Simulation summary

Crystal & Space group & Method & Result \\
\hline
Tl₃SrGa₃I₈ & R3̄m, No. 166 & r2SCAN+rVV10 & E above hull 90 meV per atom; E_coh 2.75 eV atom⁻¹; ρ 5.27 g/cc; spin-orbit-corrected formation energy per atom -0.728 eV atom⁻¹ \\
In₃Sb & P6₃/mmc, No. 194 & r2SCAN+rVV10 & absorptive part of the interband relative permittivity at 3 eV 9.4; absorptive part of the interband relative permittivity at 5 eV 1.6 \\
Cr₆GaGe & Pm3̄, No. 200 & r2SCAN & shortest Cr–Cr bond length 2.35 angstrom; first-neighbor distance r(Cr–Ge) 2.63 angstrom; first-neighbor distance r(Cr–Ga) 2.64 angstrom \\
TlCrAsO₆ & C2, No. 5 & r2SCAN & average net Bader charge per Tl atom 1.77 e; average net Bader charge per Cr atom 2.07 e; average net Bader charge per As atom 2.88 e; average net Bader charge per O atom -1.12 e \\
AgNiCoF₆ & C2/c, No. 15 & r2SCAN+U & formation energy -1.98 eV atom⁻¹ \\
CsNa2Be6(BO3)5 & C2 & r2SCAN + spin-orbit coupling & valence-band spin splitting 0.00 meV; spin splitting of the conduction band 0.00 meV \\
MnGa2TeSe3 & P1 & r2SCAN+rVV10 & Pugh ratio (K/G) 1.91; compressional wave velocity 3.63 km s⁻¹; sound velocity v_T (shear mode) 2.01 km s⁻¹; Debye sound velocity v_D 2.24 km s⁻¹; Debye temperature θ_D 225 K; minimum lattice thermal conductivity 0.48 W m-1 K-1 \\
Sr₃RuN₃ & P6₃/m, No. 176 & HSE06 & largest magnitude of the magnetisation integrated over one Ru-centred atomic sphere 0.76 μ_B; largest magnitude of the magnetisation integrated over one N-centred atomic sphere 0.19 μ_B \\
LaNiSn3 & Cmmm & r2SCAN & mean La Bader volume 23.8 Å^3; mean Ni Bader volume 16.6 Å^3; mean Sn Bader volume 27.2 Å^3 \\
TlV₄O₁₀ & P1̄, No. 2 & HSE06 & theoretical minimum direct band gap 1.78 eV; theoretical E_g (with SOC) 1.69 eV \\
RbTmSnCl₆ & P312, No. 149 & r2SCAN+rVV10 & electron effective mass 2.70 m_0 \\
Al₂GeS₄ & C2/m, No. 12 & r2SCAN & theoretical minimum direct band gap 1.76 eV \\